Calculated properties

ordered In$_{0.5}$Al$_{0.5}$N (No. 122), (1 1 0) face, thickness t = 8.3 Å / PET-OMAD-S (machine-learned potential) / E$_{surf}$: 1.86 J/m2
tantalum tungsten nitride (TaWN$_2$) (No. 44), (1 0 0) face, thickness t = 7.3 Å / PET-MAD-S 1.6 (machine-learned potential) / E$_{surf}$: 2.45 J/m2
TeO$_2$ (No. 96), (1 0 0) face, thickness t = 9.6 Å / MACE-MPA-0 (machine-learned potential) / E$_{surf}$: 0.37 J/m2
NiAs-type BiNi, (10$\bar{1}$0) face, thickness t = 7.1 Å / LDA (remark: doubtful: it includes the strain energy of another functional's geometry) / E$_{surf}$: 0.98 J/m2
ZnSnAs2 (P3m1), (11-20) surface, 4.2 Å film / PBE / E$_{surf}$: 0.37 J/m2
Cu4OSe (P-43m), (110) surface, 13.2 Å film / r2SCAN+rVV10 / E$_{surf}$: 0.39 J/m2
brookite (TiO$_2$), (0 1 0) face, thickness t = 13.8 Å / LDA (remark: doubtful: it includes the strain energy of another functional's geometry) / E$_{surf}$: 1.26 J/m2 [experimental value: TiO2 (brookite, Pbca): mean surface energy = 1 J/m² (calorimetry)]
Pb$_3$Se$_2$Te (No. 12), (0 1 0) face, thickness t = 6.7 Å / PET-MAD-S 1.6 (machine-learned potential) / E$_{surf}$: 0.52 J/m2
SnSiO4 (Cmmm), (010) surface, 13.0 Å film / r2SCAN / E$_{surf}$: 1.40 J/m2
ordered Ge$_{0.5}$Si$_{0.5}$O$_2$ (No. 65), (0 1 0) face, thickness t = 6.1 Å / PBE / E$_{surf}$: 0.70 J/m2
Hf$_5$C$_2$N$_3$ (No. 139), (1 1 0) face, thickness t = 6.8 Å / PBE (remark: doubtful: it includes the strain energy of another functional's geometry) / E$_{surf}$: 1.69 J/m2
hcp Cu (No. 194), (11$\bar{2}$0) face, thickness t = 7.7 Å / LDA (VWN) (remark: doubtful: it includes the strain energy of another functional's geometry) / E$_{surf}$: 2.06 J/m2 [experimental value: Cu (Fm-3m): mean surface energy = 1.7 J/m² (solid-vapor)]